Q: What does DFT (r2SCAN) give for tetragonal MgV2Pd9 in P4/mmm, #123?
A: The V-3d N(E_F) per eV per V atom is 1.62 and the Pd-4d N(E_F) per eV per Pd atom is 0.59.

Task: estimate the DFT (r2SCAN) result for Sc2RuCu in P4/mmm.
Answer: electric field gradient V_zz at Sc 0.68 ×10²¹ V/m², Sc quadrupolar asymmetry parameter η_Q 0.00, magnitude of the Sc quadrupole coupling constant 3.61 MHz, max. NQR freq. (Sc) 0.773 MHz, electric field gradient V_zz at Ru 6.15 ×10²¹ V/m² and Ru quadrupolar asymmetry parameter η_Q 0.00